First-principles data

| compound | space group | theory | result |
|---|---|---|---|
| Hf2Zr2S3 | P-3m1 | r²SCAN | calculated density 8.13 g/cm^3; E_compound − E_competing phases 56 meV per atom; cohesive energy 6.22 eV per atom; total DOS at the Fermi energy 0.13 per eV per atom |
| Th(CN2)2 | P4/mmm | r²SCAN, of the electrons alone, at long wavelengths | n 2.164; linear birefringence 0.767 |